Q: What does ωB97M-V//ωB97X-D3(BJ) give for gaseous CrO2Cl (name: chlorodioxochromium)?
A: The E(cation//cation) − E(cation//neutral) is -0.40 eV and the change in anion energy upon geometry optimization from the neutral structure is -0.41 eV.

Task: estimate the ωB97M-V//ωB97X-D3(BJ) result for gaseous Si(CF3)4 (name: tetrakis(trifluoromethyl)silane) (remark: the ion is at best metastable).
Answer: E(cation//cation) − E(cation//neutral) -1.18 eV

Q: What does ωB97M-V//ωB97X-D3(BJ) give for gaseous TiMeCl3 (name: trichloro(methyl)titanium)?
A: The E(cation//cation) − E(cation//neutral) is -0.88 eV and the change in anion energy upon geometry optimization from the neutral structure is -0.53 eV.

Task: estimate the ωB97M-V//ωB97X-D3(BJ) result for gaseous SnCl3(NSi2H6) (name: trichloro(disilylamido)tin) (remark: the ion is at best metastable).
Answer: E(cation//cation) − E(cation//neutral) -0.67 eV

Task: estimate the ωB97M-V//ωB97X-D3(BJ) result for gaseous ZrCl3(OiPr) (name: trichloro(isopropoxo)zirconium).
Answer: E(cation//cation) − E(cation//neutral) -0.82 eV and change in anion energy upon geometry optimization from the neutral structure -0.75 eV

Task: estimate the ωB97M-V//ωB97X-D3(BJ) result for gaseous Ti(NMe2) (name: (dimethylamido)titanium) (remark: a ground state's spin is unsure).
Answer: E(cation//cation) − E(cation//neutral) -0.17 eV and change in anion energy upon geometry optimization from the neutral structure -0.04 eV

Q: What does ωB97M-V//ωB97X-D3(BJ) give for gaseous ZrCp2Cl (name: chlorobis(cyclopentadienyl)zirconium)?
A: The E(cation//cation) − E(cation//neutral) is -0.03 eV.

Task: estimate the ωB97M-V//ωB97X-D3(BJ) result for gaseous Sb(SH)3 (name: tris(sulfanyl)antimony).
Answer: E(cation//cation) − E(cation//neutral) -0.41 eV and change in anion energy upon geometry optimization from the neutral structure -1.06 eV

Task: estimate the ωB97M-V//ωB97X-D3(BJ) result for gaseous NbF5(CO) (name: carbonylpentafluoroniobium).
Answer: cation relaxation energy (E$_{rearranged}$ − E$_{neutral}$ geometry) -2.51 eV and change in anion energy upon geometry optimization from the neutral structure -1.09 eV

Task: estimate the ωB97M-V//ωB97X-D3(BJ) result for gaseous POBr2 (name: dibromooxophosphorus).
Answer: E(cation//cation) − E(cation//neutral) -1.10 eV and change in anion energy upon geometry optimization from the neutral structure -0.91 eV

Q: What does ωB97M-V//ωB97X-D3(BJ) give for gaseous HfHCl (name: chlorohydridohafnium) (remark: spin-contaminated)?
A: The E(cation//cation) − E(cation//neutral) is -0.41 eV and the change in anion energy upon geometry optimization from the neutral structure is -0.15 eV.

Q: What does ωB97M-V//ωB97X-D3(BJ) give for gaseous MoCl4(OtBu) (name: (tert-butoxo)tetrachloromolybdenum)?
A: The cation relaxation energy (E$_{rearranged}$ − E$_{neutral}$ geometry) is -0.70 eV.

Task: estimate the ωB97M-V//ωB97X-D3(BJ) result for gaseous NbCl (name: niobium monochloride).
Answer: E(cation//cation) − E(cation//neutral) -0.11 eV

Task: estimate the ωB97M-V//ωB97X-D3(BJ) result for gaseous Mo(NtBu)2F2 (name: bis(tert-butylimido)difluoromolybdenum).
Answer: E(cation//cation) − E(cation//neutral) -0.67 eV and change in anion energy upon geometry optimization from the neutral structure -0.99 eV

Q: What does ωB97M-V//ωB97X-D3(BJ) give for gaseous SiCl2(NCO) (name: dichloro(isocyanato)silicon)?
A: The E(cation//cation) − E(cation//neutral) is -1.36 eV and the change in anion energy upon geometry optimization from the neutral structure is -1.04 eV.

Q: What does ωB97M-V//ωB97X-D3(BJ) give for gaseous HfCl2(OEt) (name: dichloro(ethoxo)hafnium)?
A: The E(cation//cation) − E(cation//neutral) is -0.27 eV and the change in anion energy upon geometry optimization from the neutral structure is -0.03 eV.

Task: estimate the ωB97M-V//ωB97X-D3(BJ) result for gaseous ZrF4(PMe3) (name: tetrafluoro(trimethylphosphine)zirconium).
Answer: E(cation//cation) − E(cation//neutral) -1.39 eV

Q: What does ωB97M-V//ωB97X-D3(BJ) give for gaseous GaHF (name: fluorohydridogallium)?
A: The E(cation//cation) − E(cation//neutral) is -1.18 eV and the change in anion energy upon geometry optimization from the neutral structure is -0.36 eV.

Q: What does ωB97M-V//ωB97X-D3(BJ) give for gaseous iPr-fmd (name: the neutral radical of the N,N'-diisopropylformamidinato ligand)?
A: The cation relaxation energy (E$_{rearranged}$ − E$_{neutral}$ geometry) is -3.35 eV and the change in anion energy upon geometry optimization from the neutral structure is -0.12 eV.

Q: What does ωB97M-V//ωB97X-D3(BJ) give for gaseous AlEt3 (name: triethylaluminium)?
A: The E(cation//cation) − E(cation//neutral) is -0.79 eV.

Task: estimate the ωB97M-V//ωB97X-D3(BJ) result for gaseous HfF4(thf) (name: tetrafluoro(tetrahydrofuran)hafnium).
Answer: cation ΔE$_{relax}$ (neutral geometry → loosely bound fragments) -1.03 eV

Q: What does ωB97M-V//ωB97X-D3(BJ) give for gaseous B(OEt) (name: ethoxoboron)?
A: The E(cation//cation) − E(cation//neutral) is -0.33 eV.

Q: What does ωB97M-V//ωB97X-D3(BJ) give for gaseous SiH2(NsBu2) (name: (di-sec-butylamido)dihydridosilicon)?
A: The E(cation//cation) − E(cation//neutral) is -0.86 eV and the change in anion energy upon geometry optimization from the neutral structure is -0.76 eV.

Task: estimate the ωB97M-V//ωB97X-D3(BJ) result for gaseous SnCl3(NMe2) (name: trichloro(dimethylamido)tin).
Answer: E(cation//cation) − E(cation//neutral) -0.68 eV and change in anion energy upon geometry optimization from the neutral structure -1.42 eV

Q: What does ωB97M-V//ωB97X-D3(BJ) give for gaseous Ni(CO)(N2) (name: carbonyl(dinitrogen)nickel)?
A: The E(cation//cation) − E(cation//neutral) is -0.28 eV and the change in anion energy upon geometry optimization from the neutral structure is -0.18 eV.

Task: estimate the ωB97M-V//ωB97X-D3(BJ) result for gaseous WMe4 (name: tetramethyltungsten).
Answer: E(cation//cation) − E(cation//neutral) -0.25 eV

Q: What does ωB97M-V//ωB97X-D3(BJ) give for gaseous Al(NCO) (name: (isocyanato)aluminium)?
A: The E(cation//cation) − E(cation//neutral) is -0.24 eV.

Q: What does ωB97M-V//ωB97X-D3(BJ) give for gaseous WClBr3 (name: tribromochlorotungsten)?
A: The E(cation//cation) − E(cation//neutral) is -0.21 eV and the change in anion energy upon geometry optimization from the neutral structure is -0.69 eV.

Q: What does ωB97M-V//ωB97X-D3(BJ) give for gaseous NMe2 (name: dimethylaminyl radical) (remark: a ground state's spin is unsure; spin-contaminated; the ion is taken intact, though it has a lower isomer)?
A: The E(cation//cation) − E(cation//neutral) is -0.56 eV.

Q: What does ωB97M-V//ωB97X-D3(BJ) give for gaseous BMe2(SiCl3) (name: dimethyl(trichlorosilyl)borane)?
A: The E(cation//cation) − E(cation//neutral) is -0.86 eV and the change in anion energy upon geometry optimization from the neutral structure is -0.63 eV.

Q: What does ωB97M-V//ωB97X-D3(BJ) give for gaseous SiMeBr (name: bromo(methyl)silicon)?
A: The E(cation//cation) − E(cation//neutral) is -0.41 eV and the change in anion energy upon geometry optimization from the neutral structure is -0.18 eV.

Q: What does ωB97M-V//ωB97X-D3(BJ) give for gaseous CF3OCH3 (name: methyl trifluoromethyl ether)?
A: The E(cation//cation) − E(cation//neutral) is -0.73 eV.